tetragonal calcium tungsten oxide, neutral Ca vacancy defect (Vac(Ca)), under calcium-rich conditions | DFT (r2SCAN) | variation of the total magnetic moment: 0.0 μ_B
Cu3TaTe4 (P-43m), (110) surface, ending in half a plane of Cu2Te2 over CuTaTe2, from the bulk band edges | r²SCAN+rVV10 | E_vac − E_VBM: 4.59 eV
ScTeSe4(110) surface (C2/m), terminated by half a layer of Te over Se | r²SCAN+rVV10 | out-of-plane displacement of outer tellurium atoms (positive away from the slab centre): -0.04 Å
AuAgO2 (P21/c), H interstitial defect (H(i)), μi fixed by the host's decomposition phases | r²SCAN with HSE06 band edges | ΔEf(q = +1) with the Fermi energy at the VBM: 0.06 eV | ΔEf(q = 0) with the Fermi energy at the VBM: 1.79 eV